Simulation summary

According to r²SCAN+U, Sm2NiCoO6 (P21/c) has a ΔH$_f$ of -2.53 eV per atom.
According to DFT (r2SCAN), Os1 P1 S1 (#14) has a ΔH$_f$ of -0.57 eV per atom.
At the r²SCAN+rVV10 level, Ba2 Se3 Zn1 (#62) shows a ΔH$_f$ of -1.89 eV per atom.
At the DFT (r2SCAN) level, rocksalt ScC (#225) shows a ΔH$_f$ of -0.25 eV per atom.
At the r²SCAN+rVV10 level, orthorhombic Bi2Se3 (Pnma) shows a ΔH$_f$ of -0.43 eV per atom. When Bi2Se3 (R-3m) is measured, the formation enthalpy is -33.45 kcal/mol (298 K, thermochemical measurement).
At the DFT (r2SCAN) level, Sr2Ti3O8 (C2/m) shows a ΔH$_f$ of -3.38 eV per atom.
According to r²SCAN+U, LiGaTiO4 (Imma) has a ΔH$_f$ of -2.68 eV per atom.
According to rev-vdW-DF2, Au1 Pt6 Sb1 (#225) has a ΔH$_f$ of -0.07 eV per atom.
According to DFT (r2SCAN), C1 Mn6 N1 Zn2 (#123) has a ΔH$_f$ of -0.25 eV per atom.
According to HSE06+D3, Ge1 Mg1 P2 (#122) has a ΔH$_f$ of -0.37 eV per atom.
At the DFT (r2SCAN) level, C2 Rh1 Th1 (#38) shows a ΔH$_f$ of -0.38 eV per atom.
According to DFT (r2SCAN), Ge3 Ir1 Sr1 (#107) has a ΔH$_f$ of -0.58 eV per atom.
According to r²SCAN+rVV10, CdAlSbTe (R3m) has a ΔH$_f$ of -0.36 eV per atom.
According to DFT (r2SCAN), B1 Ca3 N3 (#123) has a ΔH$_f$ of -1.27 eV per atom.
At the DFT (r2SCAN) level, Al2 Mn1 Ni1 (#123) shows a ΔH$_f$ of -0.49 eV per atom.
According to r²SCAN+U, Co1 F7 Li4 (#216) has a ΔH$_f$ of -2.81 eV per atom.
According to DFT (r2SCAN), Ni3 Sn4 Th3 (#220) has a ΔH$_f$ of -0.64 eV per atom.
At the DFT (r2SCAN) level, ZrPtGe (Pnma) shows a ΔH$_f$ of -1.06 eV per atom.
At the DFT (r2SCAN) level, S1 Sc2 Se1 (#160) shows a ΔH$_f$ of -1.98 eV per atom.
At the DFT (r2SCAN) level, B3 Co1 V1 (#63) shows a ΔH$_f$ of -0.60 eV per atom.
At the DFT (r2SCAN) level, Ca2 O4 Zr1 (#61) shows a ΔH$_f$ of -3.45 eV per atom.
At the DFT (r2SCAN) level, Ru3 W1 (#187) shows a ΔH$_f$ of 0.08 eV per atom.
According to r²SCAN+rVV10, In4 Pr1 Rh1 (#63) has a ΔH$_f$ of -0.61 eV per atom.
At the optB86b-vdW level, Pb1 Te2 (#164) shows a ΔH$_f$ of -0.07 eV per atom.